[PBEsol on HSE06 geometries] wurtzite GaN (space group P63mc), Co on Ga's site, charge +1, spin 5/2, about C3v symmetry, nucleus: Ga with 4 N at 1.93 to 1.98 Å, 3.2 Å from the atom with the most spin, mean of 6 alike: e²qQ/h for ⁶⁹Ga = 12.8 MHz, net spin within the atom's Voronoi cell = 0.016 electrons
[PBEsol on HSE06 geometries] beta-Ga2O3 (space group C2/m), Hg on Ga's site, charge +1, spin 1, on the Ga site with 6 O at a mean 2.00 Å, about Cs symmetry, nucleus: Ga with 4 O at 1.82 to 1.86 Å, 3.39 Å from the atom with the most spin, mean of 2 alike: e²qQ/h for ⁶⁹Ga = 14.6 MHz, net spin within the atom's Voronoi cell = 0.001 electrons